DFT results

| crystal | symmetry | case | method | remark | work function [eV] |
|---|---|---|---|---|---|
| MnFe2Pt | I4/mmm | (100) surface, 5.4 Å film | PBEsol | not the ground state | 4.50 |